Calculated properties

- TlVF$_{6}$ [P4$_{2}$/mcm]: HSE06, on r2SCAN's cells pressure derivative of the energy gap calculated with HSE06 -345 meV per GPa, HSE06 band gap volume deformation potential 7.19 eV